r2SCAN gives interstitial Cl in ferroelectric LiTaO3 (R3c) (remark: the guest may have taken a host atom's site) a nearest-neighbor Cl-O distance (charge state +5) of 1.51 Å.